Simulation summary

CdF6LiRb2 [Fm-3m], neutral Li-on-Cd antisite defect (LiCd), 40-atom supercell by HSE06 (remark: doubtful: the average over energy may be far from the value at the Fermi level itself, and can even change the other way) → average DOS within approximately ±0.4 eV of the Fermi level 0.688 states/eV per atom